Simulation summary

Calculations on C15 ZrV₂ with rVV10 (remark: doubtful: it includes the strain energy of another functional's geometry) yield a formation energy of 0.05 eV/atom.
With r2SCAN, we obtain for HfVN₂ [P6̄m2] (remark: doubtful: it includes the strain energy of another functional's geometry) a formation energy of -1.47 eV/atom.
With rev-vdW-DF2, we obtain for TiNbCN [R3m] a formation energy of -1.17 eV/atom.
With PBE, we obtain for ordered AlP₀.₂₅As₀.₅Sb₀.₂₅ [I4̄2m] a formation energy of -0.45 eV/atom.